Simulation summary

chalcopyrite silver aluminium diselenide, under uniaxial strain of +1.6% in the [110] direction, other dimensions fixed
functional: WC
calculated energy band gap: 0.99 eV
observed: unstrained AgAlSe2 (chalcopyrite, I-42d): band gap = 2.55 eV

Al2FeCu2 (space group No. 139)
functional: MS-PBEl
remark: doubtful: it includes the strain energy of another functional's geometry
formation enthalpy: -0.31 eV/atom

CBr2Se4 (space group Pna21), +0.75% uniaxial strain along [010]
functional: HSE06+D3
calculated energy band gap: 2.47 eV

ordered NaBa0.5Sr0.5BO3 (space group No. 8), ε_biax = -1% in the (100) plane
functional: DFT-HSE06
effective mass of electrons: 0.52 m0

Rh4Fe (space group No. 166)
functional: PBEsol+DMFT
long-time d-shell moment in the paramagnet (maximum over sites): 2.222 μ_B
largest instantaneous d-shell magnetic moment: 2.651 μ_B

GeSiC2 (space group R3m)
functional: r2SCAN+rVV10
volume per atom: 11.6 Å³ per atom

FeNi3Ag (space group No. 63)
functional: HISS
N(E) within ~0.2 eV of EF: 0.284 states/eV per atom
spin polarization around the Fermi energy: -26.99 %
largest local spin magnetic moment μ_spin: 3.430 μ_B

MgAl2P2 (space group No. 194)
functional: DFT-r2SCAN
compression modulus: 78 GPa

Sr2PdPtAu2Al4 (space group No. 38)
functional: PET-OMat-S (machine-learned potential)
wavenumber of the lowest-lying optical phonon at the Brillouin zone centre (negative if imaginary): 55.57 cm^-1

BaPbHf2O6 (space group No. 225)
functional: SevenNet-l3i5 (machine-learned potential)
remark: without LO-TO splitting
highest phonon wavenumber at q = 0 (without LO–TO splitting): 790 cm^-1

HgSnN2 (space group No. 122)
functional: DFT-PBEsol
formation enthalpy: 0.42 eV/atom

Fe2Pt (space group C2/m), at 6 GPa
functional: DFT-PBEsol
volume per atom: 12.5 Å³ per atom

RuPdSi4 (space group R-3m)
functional: DFT-PBEsol
formation enthalpy: -0.34 eV/atom

Hf2IrRhPd2Ga2 (space group No. 115)
functional: DFT-PBEsol
volume per atom: 15.7 Å³ per atom

In3GaP3Sb (space group Cm), +3% uniaxial strain along [010], other dimensions held
functional: PET-OMAD-S (machine-learned potential)
elastic strain energy: 6.426 meV per atom
σ_uniaxial (tensile > 0): 2.643 GPa

CoPt (space group No. 129)
functional: HISS
N(E) within ~0.2 eV of EF: 0.555 states/eV per atom
spin polarization around the Fermi energy: -60.16 %
largest local spin magnetic moment μ_spin: 2.139 μ_B
observed: CoPt (CuAuI type, P4/mmm): ordered moment = 1.6 μB (for Co, atomically ordered)

Pd4AgAuSn2 (space group No. 129)
functional: DFT-PBEsol
remark: doubtful: two programs disagree under PBEsol
589 nm reflectivity: 48.53 %
refractive index at 589 nm: 1.558
refractive index at 193 nm: 1.633

C2H4S2 (space group No. 33), under an applied pressure of 4.5 GPa
functional: r2SCAN+D3(BJ)
volume per atom: 10.7 Å³ per atom

Bi2GaSbTe6 (space group Pm)
functional: rVV10
N(E) within ~0.2 eV of EF: 0.185 states/eV per atom

Mo2C (space group Pbcn), +1.5% biaxial strain in the (100) plane
functional: DFT (LDA)
N(E) within ~0.4 eV of EF: 0.569 states/eV per atom

Pb5ZnSe6 (space group C2/m)
functional: DFT-r2SCAN
directionally averaged hole effective mass (harmonic mean): 0.345 m0

BaGa2SnO6 (space group No. 123)
functional: DFT-HSE06
remark: doubtful: it includes the strain energy of another functional's geometry
formation enthalpy: -1.59 eV/atom

Cr2Al (space group No. 140)
functional: DFT-PBEsol
ρ: 5.629 g/cm^3
mean nearest-neighbor separation: 2.180 Å
unit-cell parameter a: 5.671 Å
unit-cell edge length c: 4.806 Å
average distance from the Al site to its 10 nearest neighbors: 2.505 Å
observed: Cr2Al (I4/mmm): density = 5.633 g/cm³ (X-ray)

Hf2WSi3C6 (space group No. 156)
functional: SCAN
remark: doubtful: it includes the strain energy of another functional's geometry
formation enthalpy: -0.02 eV/atom

HfSSe (space group No. 186)
functional: r2SCAN+rVV10
volume per atom: 24.0 Å³ per atom

Ag2B2SSe3 (space group P1), P1 order with 50% unlike pairs
functional: mBJ
calculated energy band gap: 2.52 eV

C12H12O4 (space group No. 12), under an applied pressure of 4.5 GPa
functional: HSE06+D3(BJ)
remark: without LO-TO splitting
highest phonon wavenumber at q = 0 (without LO–TO splitting): 3283 cm^-1

Fe4Pt3Ni (space group No. 139)
functional: SOGGA11
N(E) within ~0.2 eV of EF: 0.695 states/eV per atom
spin polarization around the Fermi energy: -33.76 %
largest local spin magnetic moment μ_spin: 2.747 μ_B

YIrGe2 (space group No. 63), under an applied pressure of 3 GPa
functional: PET-OMAD-S (machine-learned potential)
volume per atom: 18.5 Å³ per atom

SrP6 (space group No. 70)
functional: DFT-PBEsol
volume per atom: 20.1 Å³ per atom

Sn2ZrPbO6 (space group P4mm), at 2.5 GPa
functional: SCAN
volume per atom: 13.8 Å³ per atom

GeSi4C7 (space group No. 38)
functional: DFT-r2SCAN
N(E) within ~0.4 eV of EF: 0.191 states/eV per atom